Computed values

CaPtRuSi<sub>2</sub> (I-4m2), Si-site Ge (GeSi), 1 out of 10 / hybrid DFT (HSE06) (remark: doubtful: it includes the strain energy of another functional's geometry) / substitution energy E<sub>sub</sub>: 0.50 eV
Ge<sub>8</sub>SiSn<sub>3</sub> (Cm), Ge-site C (CGe) (site 8 of 8), 1 out of 24 / optB86b-vdW (remark: doubtful: it includes the strain energy of another functional's geometry) / substitution energy E<sub>sub</sub>: 2.77 eV
Ga3AlP3As (Pmm2), Te substituting for P (site 3 of 6), 1 in 12 / DFT (r2SCAN) / substitution energy E<sub>sub</sub>: 1.72 eV
Bi<sub>4</sub>CuTe<sub>7</sub> (P-3m1), Bi-site Ge (GeBi) (site 2 of 2), 1 out of 12 / r²SCAN+rVV10+SOC (remark: doubtful: it includes the strain energy of another functional's geometry) / substitution energy E<sub>sub</sub>: 0.56 eV
BiCuHfS<sub>4</sub> (Imma), Hf-site Ti (TiHf), 1 out of 4 / DFT (r2SCAN) / substitution energy E<sub>sub</sub>: 0.97 eV
B<sub>2</sub>BaIr<sub>2</sub> (I4/mmm), B-site O (OB), 1 out of 10 / vdW-DF (remark: doubtful: it includes the strain energy of another functional's geometry) / substitution energy E<sub>sub</sub>: -3.68 eV
CoGaLiTa (F-43m), Ta-site Hf (HfTa), 1 out of 8 / DFT (LDA) (remark: doubtful: it includes the strain energy of another functional's geometry) / substitution energy E<sub>sub</sub>: -0.17 eV
CoFe<sub>4</sub>Pt<sub>3</sub> (C2/m), Pt-site Ag (AgPt) (next to 4 Co and 8 Fe), 1 out of 12 / hybrid DFT (HSE06) (remark: doubtful: the cells may differ in a second way, such as a distortion that only some of them made, so their differences needn't come from the stated change) / substitution energy E<sub>sub</sub>: 1.03 eV